Calculated properties

Calculations on Hg₃HfTe₂F₆ in P3̄m1 with r2SCAN+rVV10 yield a field gradient Vzz (F) of 2.77 ×10²¹ V/m² and a field gradient's asymmetry (F) of 0.45. With r²SCAN, we obtain for AgCrTiS4 in P2/m a field gradient Vzz (Cr) of 1.03 ×10²¹ V/m², a field gradient's asymmetry (Cr) of 0.31, a quadrupole coupling size (Cr) of 3.73 MHz, a highest NQR line (Cr) of 1.90 MHz, a field gradient Vzz (Ti) of 1.15 ×10²¹ V/m² and a field gradient's asymmetry (Ti) of 0.91. With r2SCAN+rVV10, we obtain for Ba₂CuNpS₅ in Cmc2₁ a field gradient Vzz (Cu) of -1.99 ×10²¹ V/m², a field gradient's asymmetry (Cu) of 0.54, a quadrupole coupling size (Cu) of 10.6 MHz and a highest NQR line (Cu) of 5.55 MHz. With r2SCAN+U+rVV10, we obtain for Ag3FeBr6 in P21 a field gradient Vzz (Fe) of -1.67 ×10²¹ V/m² and a field gradient's asymmetry (Fe) of 0.36.